BaSrCa4 (P2/m) by r2SCAN -> shortest Ca–Ca distance 3.90 Å, shortest Ba–Ba distance 3.97 Å, nearest-neighbour Sr–Ca distance 3.97 Å
C18H16FNO (P2_1) by r2SCAN+rVV10 -> nearest-neighbour C–H distance 1.08 Å, shortest C–C distance 1.34 Å, nearest-neighbour C–F distance 1.35 Å, nearest-neighbour O–N distance 1.44 Å
RaNiOsO6 (P312) by r2SCAN+U -> nearest-neighbour Os–O distance 1.85 Å, nearest-neighbour Ni–O distance 2.03 Å, nearest-neighbour Ra–O distance 2.75 Å
NaAgSnSe3 (P2_1/m) by r2SCAN+rVV10 -> nearest-neighbour Ag–Se distance 2.62 Å, nearest-neighbour Sn–Se distance 2.63 Å, nearest-neighbour Na–Se distance 2.85 Å
Ca3Ag2Au4 (C2/m) by r2SCAN -> nearest-neighbour Ag–Au distance 2.71 Å, nearest-neighbour Ca–Au distance 3.08 Å
Ba2V5O8(PO4)4 (Cm) by r2SCAN+U -> nearest-neighbour P–O distance 1.50 Å, nearest-neighbour V–O distance 1.55 Å, nearest-neighbour Ba–O distance 2.70 Å
MnPd6Pt5 (Cmmm) by r2SCAN -> nearest-neighbour Pd–Pt distance 2.71 Å, nearest-neighbour Mn–Pd distance 2.74 Å, nearest-neighbour Mn–Pt distance 2.74 Å, shortest Pt–Pt distance 2.75 Å
Sr2Ag2SeSF2 (P4mm) by r2SCAN -> nearest-neighbour Sr–F distance 2.48 Å, nearest-neighbour Ag–S distance 2.69 Å, nearest-neighbour Ag–Se distance 2.78 Å
C6H12BO4N2Br (P1) by r2SCAN+rVV10 -> nearest-neighbour H–N distance 1.02 Å, nearest-neighbour C–H distance 1.09 Å, nearest-neighbour C–O distance 1.28 Å, nearest-neighbour B–O distance 1.42 Å, nearest-neighbour H–Br distance 2.30 Å
YCu6Al6 (Immm) by r2SCAN -> shortest Cu–Cu distance 2.50 Å, nearest-neighbour Cu–Al distance 2.51 Å, shortest Al–Al distance 2.62 Å, nearest-neighbour Y–Al distance 2.96 Å
CaVF4 (I4_1md) by r2SCAN+U -> nearest-neighbour V–F distance 2.07 Å, nearest-neighbour Ca–F distance 2.20 Å
V3Rh3Ir2 (Immm) by r2SCAN -> nearest-neighbour V–Ir distance 2.53 Å, nearest-neighbour V–Rh distance 2.62 Å
HAsTeO5 (P2_1/c) by r2SCAN+rVV10 -> nearest-neighbour H–O distance 0.99 Å, nearest-neighbour As–O distance 1.67 Å, nearest-neighbour Te–O distance 1.92 Å
Li3UTe4 (P2/c) by r2SCAN+rVV10 -> nearest-neighbour U–Te distance 2.91 Å, nearest-neighbour Li–Te distance 2.93 Å
Ba3Al2ZrO8 (P-3m1) by r2SCAN -> nearest-neighbour Al–O distance 1.70 Å, nearest-neighbour Zr–O distance 2.10 Å, nearest-neighbour Ba–O distance 2.40 Å
Sc4NiRh3 (P4/mmm) by r2SCAN -> nearest-neighbour Sc–Ni distance 2.74 Å, nearest-neighbour Sc–Rh distance 2.77 Å
SrBi4Cu3O12 (Im-3) by r2SCAN -> nearest-neighbour Cu–O distance 1.95 Å, nearest-neighbour Bi–O distance 2.23 Å, nearest-neighbour Sr–O distance 2.89 Å
W3Mo4 (I4/mmm) by r2SCAN -> shortest Mo–Mo distance 2.73 Å, nearest-neighbour W–Mo distance 2.74 Å
V3PtBe8 (P3m1) by r2SCAN -> shortest Be–Be distance 2.14 Å, nearest-neighbour V–Be distance 2.52 Å, nearest-neighbour Pt–Be distance 2.53 Å
ScNiGa (C2/m) by r2SCAN -> shortest Ni–Ni distance 2.37 Å, nearest-neighbour Ni–Ga distance 2.40 Å, nearest-neighbour Sc–Ni distance 2.69 Å
Mn3Cr2O8 (C2/m) by r2SCAN+U -> nearest-neighbour Mn–O distance 1.87 Å, nearest-neighbour Cr–O distance 1.89 Å
Pd3BiSb (C2/m) by r2SCAN -> nearest-neighbour Pd–Sb distance 2.64 Å, nearest-neighbour Pd–Bi distance 2.93 Å
RbNaAs2O6 (C2/c) by r2SCAN -> nearest-neighbour As–O distance 1.63 Å, nearest-neighbour Na–O distance 2.29 Å, nearest-neighbour Rb–O distance 2.85 Å
Mo3B2 (Immm) by r2SCAN -> shortest B–B distance 1.75 Å, nearest-neighbour Mo–B distance 2.23 Å